Calculated properties

[r2SCAN+rVV10] pristine Rh(111), surface Rh atom (bonded to 9 Rh, and to 2 C of the adsorbate; level with the adsorbate-free surface's top heavy atom; one of 3 alike) beside the adsorbed product of the step C5H5* → C5H4* + H* (earlier: Cp is adsorbed alone), adsorbed at a surface density of 1.01 × 10¹⁴ per cm² (remark: the product may have lower forms): smallest bond length d(Rh–Rh) = 2.60 Å, maximum bond distance r_max(Rh–Rh) = 2.78 Å, shortest Rh–C_ads bond distance = 2.07 Å, maximum bond length r_max(Rh–C_ads) = 2.37 Å